First-principles data

Within r2SCAN+rVV10, La2NiVO6 (No. 194) is found to have an energy of formation of -2.6 eV/atom.